DFT results

Within r²SCAN ΔSCF on r²SCAN+rVV10 geometries, a C atom (bonded to O and Co, and to N of the surface; one of 2 alike) of intact adsorbed dicobalt hexacarbonyl tert-butylacetylene on adsorbate-free β-Si3N4(0001) (coverage 0.67 × 10¹⁴ cm⁻²) (remark: not checked against measurements; the surface is metastable, as it has a lower form; partly dissociated, with a bond stretched by over 18%; at best metastable, as a reacted form is lower; a bond of the surface opens; less sure, as electrons probably drifted into a level that the hole pulls down) is found to have a core-level C 1s binding-energy shift (relative to C bonded to O and Co in gaseous CCTBA, a mean over 6 such atoms) of -1.10 eV and a final-state (screening) part of the C 1s shift (relative to C bonded to O and Co in gaseous CCTBA, a mean over 6 such atoms) of -1.92 eV. Within r2SCAN, oxygen vacancy with 2 incorporated hydrogen atoms near the interface of amorphous Al2O3 on amorphous In3GaZn2O8 (0.4 Å into the a-Al2O3 from interface 1) (remark: one site in one model; one charge is only metastable; the passivant doesn't stay bonded at the defect; its depth differs with its charge; the same calculation in HSE06 missed its lab check) is found to have a (+4/+2) charge transition level above the VBM of amorphous In3GaZn2O8 of 1.73 eV and a (+3/+2) charge transition level above the VBM of amorphous In3GaZn2O8 of -0.20 eV. Within r²SCAN molecular dynamics, the recoil ejection of TiCl from the surface of TiN (100) (bare starting surface, added chlorine coverage 8.4 nm⁻²) (10.87 eV of recoil energy imparted along the outward normal to the entire TiCl moiety, attached via 5 Ti–N bonds with its Ti lying 2.21 Å beneath the topmost atom, 0.71 nm² simulation cell, 0 K, single run) is found to have a restoring force on the TiCl group at t = 89.16 fs of 1.40 eV/Å, a restoring force on the TiCl group at t = 105.13 fs of 1.90 eV/Å, a restoring force on the TiCl group at t = 121.13 fs of 2.08 eV/Å, a restoring force on the TiCl group at t = 140.78 fs of 1.62 eV/Å, a restoring force on the TiCl group at t = 166.04 fs of 0.73 eV/Å and a restoring force on the TiCl group at t = 194.11 fs of 0.33 eV/Å. Within HSE06, a scandium–vacancy defect pair (ScGa–VN) in wurtzite GaN (net charge +2, electron spin 1/2, roughly Cs local symmetry) is found to have a total net spin on gallium atoms of 0.48 electrons, a total net spin on nitrogen atoms of 0.31 electrons and a total net spin on scandium atoms of 0.20 electrons. Within r²SCAN on HSE06 geometries, Tc on Al's site in α-Al2O3 (R-3c) (charge -1, spin 1/2, about C3 symmetry, nucleus: O with 3 Al at 1.79 to 1.92 Å and 1 Tc at 2.07 Å, 2.07 Å from the atom with the most spin, mean of 3 alike) is found to have an oxygen-17 quadrupole coupling constant (QCC) of 2.09 MHz and a spin-up minus spin-down electron count in the atom's Voronoi cell of 0.027 electrons. A magnesium–copper defect pair (Mg_{Hf}–Cu_{i}) in m-HfO2 (charge +2, spin 1/2, about C1 symmetry, nucleus: O with 3 Hf at 2.05 to 2.14 Å, 2.64 Å from the atom with the most spin) was studied in PBEsol on HSE06 geometries, where its isotropic hyperfine interaction with the oxygen-17 nucleus equals -8.86 MHz, its ¹⁷O anisotropic hfi parameter (A∥ − a)/2 equals -20.2 MHz, its oxygen-17 quadrupole coupling constant (QCC) equals -1.98 MHz and its spin-up minus spin-down electron count in the atom's Voronoi cell equals 0.129 electrons. The band of the Mo-N stretch of N bonded to C and Mo (mixed with the C-N stretch of N bonded to C and Mo; rock of CH3 bonded to C; one mode per cell) at the reacting site after the step O-H* + Mo(NtBu)2(NMe2)2 → O-Mo(NtBu)2(NMe2)* + HNMe2 on low-cristobalite SiO2(101) (single-silanol coverage: 4.9 nm⁻²) (supercell cross-section 1.6 nm²) was studied in PBEsol (remark: the product may have lower forms), where its mean bond distance of the stretching bonds equals 1.784 Å. Within r²SCAN with half a core hole, an O atom (of a hydroxyl; neighbours Ga at 1.87 Å (which has 4 O), Ga at 2.06 Å (5 O); H at 0.972 Å; 0.97 Å from the defect) at interstitial H (charge +1; as a hydroxyl; nearest metals Ga at 2.4 Å, Ga at 2.4 Å, Ga at 2.9 Å, Ga at 3.1 Å and Ga at 3.7 Å) in Ga-Zn-O in the amorphous phase (Ga:Zn at. ratio 1:1) (1 eV line broadening, absolute energy scale set by the measured peak of ZnO) (remark: such values missed their lab check; a learned potential made the glass) is found to have an oxygen K-edge XAS onset (0.25 Mb cross-section threshold) of 534.30 eV, a center of mass of the O K-edge XAS spectrum between 528 and 548 eV of 540.19 eV, an O K-edge XAS peak position (1st of 2 peaks) of 538.4 eV and an O K-edge absorption peak energy (2nd of 2 peaks) of 546.0 eV. Within r2SCAN, a tungsten–zinc defect pair (WIn–ZnGa) in monoclinic InGaZnO4 (#10) (cations ordered, In site, first shell of 6 O with mean distance 2.19 Å, m_tot = 0 μB at q = +2 and 1 μB at q = +1) (remark: this method missed its lab check) is found to have a double donor level (1+/2+) above Ev of 1.59 eV and a double donor level (1+/2+) below Ec of 0.20 eV. Within ωB97M-V/SMD//B3LYP-D4, Al-N bond breaking by HBr(aq) in AlN modeled as an Al(OH)2(H2O)-NH2 cluster (direct mechanism without adduct formation, not the lowest-energy route found, 3 extra explicit waters, 1 mol L⁻¹ pre-associated etchant) (remark: this method missed its lab check; the metal has fewer neighbors than in many solids, so may react far more easily than its film; the metal may hold too few waters; ωB97M-V's barriers on metals are below measured ones) is found to have a ΔG‡(25 °C, largest rise from reactants or any earlier minimum) of 56.8 kJ mol⁻¹. the reaction Mo(CH3NCH2)(N(CH3)2)* → Mo(N(CH3)2)* + CH3NCH2* on Mo/Si-terminated tetragonal MoSi2(110) was studied in r²SCAN+rVV10//rev-vdW-DF2 (remark: the same calculation in rev-vdW-DF2 missed its lab check; the saddle has no imaginary mode on a rigid slab; a much lower path may exist), where its forward barrier Ea,fwd, referenced to the adsorbed reactant equals 1.62 eV. Within PBE0-D3(BJ)/SMD//B3LYP-D4, the aqueous cleavage of the Ga-O bond of Ga(OH)2(H2O)-OIn(OH)2(H2O) (a cluster model of an oxide of In, Ga, Zn or Sn, such as IGZO or ITO) by F⁻ (3 further explicit waters, etchant at 1 mol/L, a path on which the metal first binds the new group) (remark: this method missed its lab check; includes the metal's uptake of water; the metal may hold too few waters; forms with a further bridge, which can be much lower, were left out) is found to have a ΔG(separated reactants → reactant complex) at 25 °C of -25.0 kJ mol⁻¹, a Gibbs free energy of the first transition state (Ga-F bond formation) relative to the separated reactants at 25 °C of 1.7 kJ mol⁻¹, a ΔG(INT) relative to isolated reactants (bond unbroken, new metal-bound group other than H₂O, T = 25 °C) of -16.1 kJ mol⁻¹ and a G_rel(TS2) at 25 °C (Ga–O bond rupture, isolated reactants = 0) of 4.4 kJ mol⁻¹. the reaction SiH3Cl* → SiH3* + Cl* on Si-terminated CoSi2(111) precovered with 2.7 Me-amd per nm² (1.49 nm² cell, Me-amd: N,N'-dimethylacetamidinate) was studied in harmonic transition-state theory on rev-vdW-DF2 (remark: this method missed its lab check on clean surfaces' barriers; the layer has a lower arrangement that the search missed; any barrier to entering the layer is left out; the saddle is mainly another motion than the bond's breaking), where its log10(reaction probability per collision from the gas) at 300 °C, site blocking by the layer ignored equals -6.6. an unsupported (100) nanosheet comprising 6 cationic layers of orthorhombic Pca21-ZrO2 (polar axis along c, 1 O per surface replaced by 2 Cl each, per 26 Å² cell) was studied in PBEsol on r²SCAN+rVV10 geometries (remark: not checked against measurements; the bare film is only metastable), where its oxygen-to-chlorine substitution energy of the bare film per O replaced by 2 Cl (reactant HCl, byproduct H2O, negative if favorable) equals -0.922 eV. interstitial H in non-crystalline In-Si oxide of metal ratio In:Si = 14:1 (net charge -1, H bridging three In atoms at 1.97, 2.00 and 2.01 Å, minimum H–O separation 2.50 Å) was studied in r2SCAN (remark: a learned potential made the glass; this method's wavenumbers just missed their lab check), where its highest harmonic vibrational frequency of H equals 1336 cm^-1 and its Bader charge of H equals -0.50 e. The band of the antisymmetric C-H stretch of CH3 bonded to C (the higher in wavenumber of 2 such; 2 modes per cell) at the reacting site after the step Ru(dmbd)(CO)3 → Ru(dmbd)(CO)2* + CO* (dmbd = 2,3-dimethylbutadiene) on bare tungsten (110) substrate (supercell cross-section 1.1 nm²) was studied in PBEsol (remark: such values missed their lab check in r2SCAN+rVV10; the product may have lower forms), where its intensity-weighted band center in the harmonic approximation equals 3050 cm^-1. neutral hydrolysis in water of the Si–C linkage in SiF3–CH2NH2 (cluster model of a low-k film as made or after plasma exposure) (associative pathway in pure water, 3 extra explicit H2O) was studied in ωB97M-V/SMD//B3LYP-D4 (remark: this method missed its lab check), where its ΔG(separated reactants → product complex) at 25 °C equals -160.4 kJ mol⁻¹. the loss of one H atom from adsorbed CH3CH2OH to the Rh(111) surface, leaving CH2CH2OH* and H*, at a CH2CHCH2 precoverage of 3.0 per nm² (cell cross-section 1.01 nm^2) was studied in harmonic transition-state theory on rev-vdW-DF2 (remark: this method missed its lab check on clean surfaces' barriers), where its 200 °C forward rate constant, log10(k/s⁻¹) equals 3.3, its 300 °C forward rate constant, log10(k/s⁻¹) equals 4.7, its 400 °C forward rate constant, log10(k/s⁻¹) equals 5.7 and its 300 °C reverse rate constant per site at unit coverages, log10(k/s⁻¹) equals 6.9. Within r²SCAN+rVV10, the Ir(111) surface carrying 15.7 adsorbed hydrogen atoms per nm², with no termination before adsorption (0.76 nm^2 surface supercell) is found to have a pre-modification mean Bader charge of surface Ir that becomes bonded to 1 added H of -0.07 e, a q_Ir from Bader analysis, averaged over surface Ir with 1 bonded added H, after modification of 0.06 e, an avg. Ir-Ir back bond length, surface before modification, intact bonds, surface Ir with 1 added H of 2.699 Å and a mean Ir–Ir back-bond length after modification, intact back bonds of surface Ir bonded to 1 added H of 2.703 Å. Within r2SCAN, migration of the complex of substitutional Zr and a vacancy on Ru sites along the Σ3 (112) symmetric tilt grain boundary about [1-10] in CsCl-structured RuAl (remark: not checked against measurements) is found to have a ΔE_seg (reference: same defect in bulk RuAl, negative = segregation favored) of -1.22 eV. Within r²SCAN+rVV10, the reaction F(g) → F(surface) on clean (100) surface of cubic TaN after uptake of 7.8 F atoms/nm² (0.77 nm^2 surface supercell) (remark: not checked against measurements; r2SCAN+rVV10's magnetism here may be an artefact; the starting surface has a lower form) is found to have a mean differential reaction energy over the range from zero to this coverage of -5.64 eV. A gallium–vacancy defect pair (GaHf–VO) in ordered Hf0.5Zr0.5O2 (#7) (polar orthorhombic phase, Hf and Zr in alternate (001) planes, charge -2, spin 1/2, on the O site with 2 Hf and 1 Zr at a mean 2.11 Å, about C1 symmetry, nucleus: O with 2 Zr at 2.10 to 2.15 Å and 1 Hf at 2.14 Å, 4.08 Å from the atom with the most spin) was studied in HSE06, where its oxygen-17 hyperfine interaction tensor eigenvalue closest to zero equals -11.4 MHz, its ¹⁷O principal hyperfine coupling constant (middle by magnitude) equals -11.6 MHz, its oxygen-17 hyperfine interaction tensor eigenvalue farthest from zero equals -16.7 MHz and its core spin-polarisation contribution to A_iso(¹⁷O) equals 1.16 MHz. RuCl2(CO)3(ads) on CH3-precovered Ru(0001) with a CH3 areal density of 3.9 × 10^14 cm⁻² (cell cross-section 1.02 nm^2) was studied in optB88-vdW//rev-vdW-DF2 (remark: the same calculation in rev-vdW-DF2 missed its lab check on clean surfaces; it may split as it lands), where its adsorption energy E_ads (negative = bound) equals -4.49 eV. Sc-doped antipolar orthorhombic Pbca Hf0.5Zr0.5O2 with 12.5% Sc on the cation sites and 3.12% charge-compensating O vacancies on the O sites (coherent with the (111) plane of the polar phase at 0% biaxial strain, in its own most stable orientation, one SQS supercell (Hf14Zr14Sc4O62)) was studied in HSE06 on r²SCAN+rVV10 geometries (remark: not checked against measurements), where its theoretical band gap Eg (counting any defect levels) equals 5.31 eV.